Calculations on Fe substituting for Zn in CdZnO2 (P3m1) (under -0.75% of biaxial strain in the (0001) plane (on the ordered crystal's own axes), 1 in 9) with DFT-PBEsol yield a unit-cell edge length a of 3.354 Å, a c-axis lattice parameter of 5.695 Å, an average distance from the impurity site to the 4 nearest atoms of 1.917 Å and a volumetric strain based on volume per atom of 0.312 %.
Calculations on phosphorus at the selenium position in Pb₃S₂Se (P2/m, No. 10) (1 of 4 replaced) with DFT-PBEsol yield a unit-cell edge length a of 7.268 Å, a length of lattice vector b of 4.169 Å, a c-axis lattice parameter of 10.33 Å, an average distance from the impurity site to the 6 nearest atoms of 2.881 Å and a volumetric strain based on volume per atom of -2.002 %.